Computed values

K2NaAlP2 in Ibam, Ba substituting for K, 1 in 8 | TASK | net spin magnetisation per cell 1 Bohr magnetons | largest local magnetic moment (spin contribution) 0.067 Bohr magnetons
ZrMo3S7Te in P3m1, neutral Mo vacancy (site 3 of 3), 36-atom cell | rev-vdW-DF2 | density of states within about 0.4 eV of the Fermi energy 0.350 states/eV per atom